Calculated properties

compound; symmetry; system; theory; remark; result; experiment
NaHf₂N₃; P3̄m1, trigonal; -; PBEsol on HSE06 bands with spin–orbit coupling; -; "mean mobility of electrons over crystal directions at room temperature 64.65 cm²/(V s); basal-plane electron mobility at room temperature 68.25 cm²/(V s); electron mobility along the c axis at room temperature 57.46 cm²/(V s); μh (300 K, directional average) 74.90 cm²/(V s); hole drift mobility μp (⊥ c, T = 300 K) 110.1 cm²/(V s); hole mobility along the c axis at room temperature 4.565 cm²/(V s)"; -
InAl₂P₂As; I4̄m2, tetragonal; -; PBEsol on HSE06 bands with spin–orbit coupling; -; "mean mobility of electrons over crystal directions at room temperature 340.6 cm²/(V s); basal-plane electron mobility at room temperature 309.2 cm²/(V s); electron mobility along the c axis at room temperature 403.3 cm²/(V s); mean μe in the strained plane at room temperature 356.2 cm²/(V s); 300 K electron mobility, perpendicular to the plane of strain 309.2 cm²/(V s); μh (300 K, directional average) 218.4 cm²/(V s)"; -
ScGaCO; P63mc; -; PBEsol on HSE06 bands with spin–orbit coupling; -; "mean mobility of electrons over crystal directions at room temperature 64.58 cm²/(V s); basal-plane electron mobility at room temperature 77.47 cm²/(V s); electron mobility along the c axis at room temperature 38.79 cm²/(V s); μh (300 K, directional average) 116.7 cm²/(V s); hole drift mobility μp (⊥ c, T = 300 K) 149.3 cm²/(V s); hole mobility along the c axis at room temperature 51.39 cm²/(V s)"; -
CaYPS; R3m, rhombohedral; -; PBEsol on HSE06 bands with spin–orbit coupling; -; "mean mobility of electrons over crystal directions at room temperature 143.1 cm²/(V s); basal-plane electron mobility at room temperature 143.9 cm²/(V s); electron mobility along the c axis at room temperature 141.5 cm²/(V s); μh (300 K, directional average) 66.22 cm²/(V s); hole drift mobility μp (⊥ c, T = 300 K) 72.69 cm²/(V s); hole mobility along the c axis at room temperature 53.28 cm²/(V s)"; -
magnesium tin nitride (MgSnN₂); I4̄2d, tetragonal; -1% [100] uniaxial strain; PBEsol on HSE06 bands with spin–orbit coupling; -; "mean mobility of electrons over crystal directions at room temperature 1007 cm²/(V s); electron mobility μe in the loading direction at room temperature 1011 cm²/(V s); electron mobility μe at room temperature averaged over directions normal to the stress axis 1005 cm²/(V s)"; -
rutile SnO2; P42/mnm; -3% uniaxial strain along [001]; PBEsol on HSE06 bands with spin–orbit coupling; -; "mean mobility of electrons over crystal directions at room temperature 331.7 cm²/(V s); electron mobility μe in the loading direction at room temperature 426.7 cm²/(V s); electron mobility μe at room temperature averaged over directions normal to the stress axis 284.2 cm²/(V s)"; unstrained SnO2 (rutile, P42/mnm): electron mobility = 250 cm²/(V s)
Hf₂CN₄; P3̄m1, trigonal; -1% [0001] uniaxial strain; PBEsol on HSE06 bands with spin–orbit coupling; -; "mean mobility of electrons over crystal directions at room temperature 21.50 cm²/(V s); electron mobility μe in the loading direction at room temperature 7.234 cm²/(V s); electron mobility μe at room temperature averaged over directions normal to the stress axis 28.63 cm²/(V s)"; -
aluminum nitride (AlN); Fm3̄m, cubic; [110], [001] shear strain component = +1.2%; PBEsol on HSE06 bands with spin–orbit coupling; -; "mean mobility of electrons over crystal directions at room temperature 716.6 cm²/(V s); μh (300 K, directional average) 128.4 cm²/(V s)"; "unstrained AlN (P63mc): electron mobility = 426 cm²/(V s); unstrained AlN (wurtzite, P63mc): hole mobility = 14 cm²/(V s) (300 K, intrinsic)"
w-boron nitride; P6₃mc, hexagonal; -1.2% [112̄0] uniaxial strain; PBEsol on HSE06 bands with spin–orbit coupling; -; "mean mobility of electrons over crystal directions at room temperature 2688 cm²/(V s); electron mobility μe in the loading direction at room temperature 2695 cm²/(V s); electron mobility μe at room temperature averaged over directions normal to the stress axis 2684 cm²/(V s); μh (300 K, directional average) 741.9 cm²/(V s); hole mobility along the stress direction at room temperature 1333 cm²/(V s); μp (⊥ stress, avg., 300 K) 446.3 cm²/(V s)"; "BN (zincblende, F-43m): electron mobility = 200 cm²/(V s) (n-type, highest achieved, donor density 6e16 cm-3); unstrained BN (cubic, F-43m): hole mobility = 500 cm²/(V s) (300 K)"
wurtzite boron phosphide; -; -; PBEsol on HSE06 bands with spin–orbit coupling; doubtful; "mean mobility of electrons over crystal directions at room temperature 3582 cm²/(V s); basal-plane electron mobility at room temperature 2838 cm²/(V s); electron mobility along the c axis at room temperature 5068 cm²/(V s); electron mobility μe in the loading direction at room temperature 2838 cm²/(V s); electron mobility μe at room temperature averaged over directions normal to the stress axis 3953 cm²/(V s); μh (300 K, directional average) 2028 cm²/(V s)"; "BP (F-43m): electron mobility = 120 cm²/(V s) (300 K, drift mobility, purest material), electron mobility = 40 cm²/(V s) (300 K), hole mobility = 500 cm²/(V s) (300 K, drift mobility, purest material); BP (zincblende, F-43m): electron mobility = 120 cm²/(V s) (300 K, drift mobility)"
CdZnSeTe; Pmm2, orthorhombic; -; PBEsol on HSE06 bands with spin–orbit coupling; -; "mean mobility of electrons over crystal directions at room temperature 866.0 cm²/(V s); mean μe in the strained plane at room temperature 861.2 cm²/(V s); 300 K electron mobility, perpendicular to the plane of strain 875.5 cm²/(V s); μh (300 K, directional average) 129.3 cm²/(V s); mean μp within the strained plane at room temperature 153.4 cm²/(V s); μh,⊥ (⊥ to strained plane, T = 300 K) 81.11 cm²/(V s)"; -
GaAl₃N₄; P4̄m2, tetragonal; -3.6% (001) biaxial strain; PBEsol on HSE06 bands with spin–orbit coupling; -; "mean mobility of electrons over crystal directions at room temperature 537.1 cm²/(V s); mean μe in the strained plane at room temperature 499.9 cm²/(V s); 300 K electron mobility, perpendicular to the plane of strain 611.5 cm²/(V s); μh (300 K, directional average) 32.58 cm²/(V s); mean μp within the strained plane at room temperature 41.36 cm²/(V s); μh,⊥ (⊥ to strained plane, T = 300 K) 15.02 cm²/(V s)"; Al0.75Ga0.25N (alloy, P63mc): electron mobility = 26 cm²/(V s) (film, 5.6e+18 carriers per cm³, n-type, Si-doped)
Sc₂InGaN₄; R3m, rhombohedral; +2.4% [0001] uniaxial strain; PBEsol on HSE06 bands with spin–orbit coupling; -; "mean mobility of electrons over crystal directions at room temperature 249.7 cm²/(V s); electron mobility μe in the loading direction at room temperature 230.7 cm²/(V s); electron mobility μe at room temperature averaged over directions normal to the stress axis 259.2 cm²/(V s); μh (300 K, directional average) 87.04 cm²/(V s); hole mobility along the stress direction at room temperature 14.12 cm²/(V s); μp (⊥ stress, avg., 300 K) 123.5 cm²/(V s)"; -
YAuO₂; R3̄m, rhombohedral; -; PBEsol on HSE06 bands with spin–orbit coupling; -; "mean mobility of electrons over crystal directions at room temperature 83.30 cm²/(V s); basal-plane electron mobility at room temperature 102.0 cm²/(V s); electron mobility along the c axis at room temperature 45.95 cm²/(V s)"; -
B3 magnesium selenide; -; [001], [110] shear strain component = +3.6%; PBEsol on HSE06 bands with spin–orbit coupling; -; "mean mobility of electrons over crystal directions at room temperature 316.0 cm²/(V s); μh (300 K, directional average) 25.46 cm²/(V s)"; -
AlBN₂; R3m, rhombohedral; +0.8% [0001] uniaxial strain; PBEsol on HSE06 bands with spin–orbit coupling; -; "mean mobility of electrons over crystal directions at room temperature 261.4 cm²/(V s); electron mobility μe in the loading direction at room temperature 354.4 cm²/(V s); electron mobility μe at room temperature averaged over directions normal to the stress axis 214.9 cm²/(V s); μh (300 K, directional average) 40.16 cm²/(V s); μp (⊥ stress, avg., 300 K) 54.68 cm²/(V s)"; -
BaCa₃Te₄; Pm3̄m, cubic; -; PBEsol on HSE06 bands with spin–orbit coupling; -; "mean mobility of electrons over crystal directions at room temperature 55.84 cm²/(V s); μh (300 K, directional average) 47.70 cm²/(V s)"; -
WMoS₃Se; P3m1, trigonal; at 4 GPa; PBEsol on HSE06 bands with spin–orbit coupling; -; "mean mobility of electrons over crystal directions at room temperature 215.8 cm²/(V s); basal-plane electron mobility at room temperature 317.9 cm²/(V s); electron mobility along the c axis at room temperature 11.48 cm²/(V s); μh (300 K, directional average) 563.3 cm²/(V s); hole drift mobility μp (⊥ c, T = 300 K) 719.1 cm²/(V s); hole mobility along the c axis at room temperature 251.8 cm²/(V s)"; -
LiYSe₂; P3m1, trigonal; -; PBEsol on HSE06 bands with spin–orbit coupling; -; "mean mobility of electrons over crystal directions at room temperature 13.27 cm²/(V s); basal-plane electron mobility at room temperature 19.06 cm²/(V s); electron mobility along the c axis at room temperature 1.703 cm²/(V s); μh (300 K, directional average) 36.22 cm²/(V s); hole drift mobility μp (⊥ c, T = 300 K) 47.21 cm²/(V s); hole mobility along the c axis at room temperature 14.24 cm²/(V s)"; -
LiInS2; P-4m2; -; PBEsol on HSE06 bands with spin–orbit coupling; -; "mean mobility of electrons over crystal directions at room temperature 200.4 cm²/(V s); basal-plane electron mobility at room temperature 195.2 cm²/(V s); electron mobility along the c axis at room temperature 210.8 cm²/(V s); μh (300 K, directional average) 16.84 cm²/(V s); hole drift mobility μp (⊥ c, T = 300 K) 16.81 cm²/(V s); hole mobility along the c axis at room temperature 16.91 cm²/(V s)"; -
InAsS₄; I4̄, tetragonal; -; PBEsol on HSE06 bands with spin–orbit coupling; -; "mean mobility of electrons over crystal directions at room temperature 21.26 cm²/(V s); basal-plane electron mobility at room temperature 19.84 cm²/(V s); electron mobility along the c axis at room temperature 24.11 cm²/(V s)"; -
Ca₂OTe; P4/nmm, tetragonal; -; PBEsol on HSE06 bands with spin–orbit coupling; -; "mean mobility of electrons over crystal directions at room temperature 79.74 cm²/(V s); basal-plane electron mobility at room temperature 102.7 cm²/(V s); electron mobility along the c axis at room temperature 33.77 cm²/(V s)"; -
RbNaTe; P4/nmm, tetragonal; -; PBEsol on HSE06 bands with spin–orbit coupling; -; "mean mobility of electrons over crystal directions at room temperature 96.39 cm²/(V s); basal-plane electron mobility at room temperature 95.64 cm²/(V s); electron mobility along the c axis at room temperature 97.87 cm²/(V s)"; -
ScGa₂AlN₄; Amm2, orthorhombic; +1.5% [100] uniaxial strain; PBEsol on HSE06 bands with spin–orbit coupling; -; "mean mobility of electrons over crystal directions at room temperature 1059 cm²/(V s); electron mobility μe in the loading direction at room temperature 1182 cm²/(V s); electron mobility μe at room temperature averaged over directions normal to the stress axis 997.2 cm²/(V s); μh (300 K, directional average) 34.61 cm²/(V s); hole mobility along the stress direction at room temperature 12.56 cm²/(V s); μp (⊥ stress, avg., 300 K) 45.64 cm²/(V s)"; -
InGa2AlP4; P-42m; +0.5% biaxial strain in the (001) plane; PBEsol on HSE06 bands with spin–orbit coupling; -; "mean mobility of electrons over crystal directions at room temperature 373.0 cm²/(V s); mean μe in the strained plane at room temperature 436.4 cm²/(V s); 300 K electron mobility, perpendicular to the plane of strain 246.1 cm²/(V s); μh (300 K, directional average) 236.5 cm²/(V s); mean μp within the strained plane at room temperature 205.6 cm²/(V s); μh,⊥ (⊥ to strained plane, T = 300 K) 298.3 cm²/(V s)"; -
wurtzite zinc selenide; -; [112̄0], [11̄00] shear strain component = +1.8%; PBEsol on HSE06 bands with spin–orbit coupling; -; "mean mobility of electrons over crystal directions at room temperature 745.6 cm²/(V s); μh (300 K, directional average) 71.16 cm²/(V s)"; "unstrained ZnSe (F-43m): electron mobility = 0.054 m²/(V s), or 540 cm²/(V s) (300 K, Hall mobility, highest value); unstrained ZnSe (phase not stated): hole mobility = 28 cm²/(V s) (300 K, zincblende and wurtzite not distinguished)"
MgZn₂S₂Se; I4̄m2, tetragonal; -; PBEsol on HSE06 bands with spin–orbit coupling; -; "mean mobility of electrons over crystal directions at room temperature 377.2 cm²/(V s); basal-plane electron mobility at room temperature 373.7 cm²/(V s); electron mobility along the c axis at room temperature 384.3 cm²/(V s); μh (300 K, directional average) 33.98 cm²/(V s); hole drift mobility μp (⊥ c, T = 300 K) 40.77 cm²/(V s); hole mobility along the c axis at room temperature 20.40 cm²/(V s)"; -
ScGaAlN₃; I4mm, tetragonal; at 16 GPa; PBEsol on HSE06 bands with spin–orbit coupling; -; "mean mobility of electrons over crystal directions at room temperature 382.2 cm²/(V s); basal-plane electron mobility at room temperature 572.2 cm²/(V s); electron mobility along the c axis at room temperature 2.260 cm²/(V s); μh (300 K, directional average) 278.1 cm²/(V s); hole drift mobility μp (⊥ c, T = 300 K) 355.4 cm²/(V s); hole mobility along the c axis at room temperature 123.6 cm²/(V s)"; -
SrSnSe2; R-3m; -; PBEsol on HSE06 bands with spin–orbit coupling; -; "mean mobility of electrons over crystal directions at room temperature 105.6 cm²/(V s); basal-plane electron mobility at room temperature 125.7 cm²/(V s); electron mobility along the c axis at room temperature 65.42 cm²/(V s); μh (300 K, directional average) 61.71 cm²/(V s); hole drift mobility μp (⊥ c, T = 300 K) 57.93 cm²/(V s); hole mobility along the c axis at room temperature 69.28 cm²/(V s)"; -
3R-MoTe2; R3m; -; PBEsol on HSE06 bands with spin–orbit coupling; doubtful; "mean mobility of electrons over crystal directions at room temperature 89.24 cm²/(V s); basal-plane electron mobility at room temperature 83.51 cm²/(V s); electron mobility along the c axis at room temperature 100.7 cm²/(V s); hole mobility along the c axis at room temperature 23.05 cm²/(V s)"; -
LiScS₂; P3̄m1, trigonal; -; PBEsol on HSE06 bands with spin–orbit coupling; -; "mean mobility of electrons over crystal directions at room temperature 46.69 cm²/(V s); basal-plane electron mobility at room temperature 55.62 cm²/(V s); electron mobility along the c axis at room temperature 28.81 cm²/(V s); μh (300 K, directional average) 41.94 cm²/(V s); hole drift mobility μp (⊥ c, T = 300 K) 59.29 cm²/(V s); hole mobility along the c axis at room temperature 7.241 cm²/(V s)"; -
indium monosulfide (InS); Pnnm, orthorhombic; -2.4% (100) biaxial strain; PBEsol on HSE06 bands with spin–orbit coupling; -; "mean mobility of electrons over crystal directions at room temperature 79.14 cm²/(V s); mean μe in the strained plane at room temperature 103.2 cm²/(V s); 300 K electron mobility, perpendicular to the plane of strain 30.92 cm²/(V s); μh (300 K, directional average) 43.61 cm²/(V s); mean μp within the strained plane at room temperature 31.68 cm²/(V s); μh,⊥ (⊥ to strained plane, T = 300 K) 67.45 cm²/(V s)"; unstrained InS (orthorhombic, Pnnm): electron mobility = 50 cm²/(V s)